{"compound": "α-cristobalite SiO2(101) with 4.9 single silanols per nm²", "system": "ordered monolayer of the silanetriol C11H26O4Si (O-H* + R-Si(OH)3 → O-Si(OH)2R* + H2O, R = 11-hydroxyundecyl), 2.45 molecules per nm², 1 per cell", "method": "rev-vdW-DF2", "remark": "this kind of calculation missed its lab check; such changes were mostly too negative; the silanes aren't cross-linked", "ΔWF upon coating (vacuum-level offset, band bending not included) [eV]": -0.63}